Computed values

* ordered ZrTa1.5Nb0.5N (P4mm), (001) plane strained biaxially by +1.6%, remaining dimensions unchanged: DFT (r2SCAN) density of states within about 0.2 eV of the Fermi level 0.623 states/eV per atom, energy relative to the unstrained cell 10.59 meV/atom, mean in-plane stress, positive in tension 6.654 GPa
* C12H14MnN4O14 (P-1), at 0.5 GPa: LDA+U largest spin moment on one atom 3.936 μB
* PtCoGeSi (P4mm), on the lattice of PtTiGeSi: hybrid DFT (HSE06) calculated band gap 0.00 eV
* ordered Sn0.5Ge0.5Te (R-3m): DFT (r2SCAN) volume 29.4 Å³ per atom
* HgZn2S2Te (I-4m2): DFT (PBEsol) electron effective mass 0.06 electron masses
* BiAu5S4 (P-1): PET-OMat-S (machine-learned potential) shear modulus (Hill average) 10.10 GPa, Young's modulus (Hill average) 27.93 GPa, Poisson's ratio (Hill average) 0.383, longitudinal speed of sound in a polycrystal 2.450 km/s, transverse speed of sound in a polycrystal 1.066 km/s, elastic Debye temperature 123.1 K
* In6N2P3Sb (Pm): hybrid DFT (HSE06) calculated band gap 0.00 eV
* Ni5Co2Fe5 (C2/m), sheared by +1.12% between the [010] and [001] axes: DFT (r2SCAN) mean distance to the nearest neighbour 2.446 Å, shortest distance from Co to its first shell of neighbours 2.422 Å, longest distance from Co to its first shell of neighbours 2.600 Å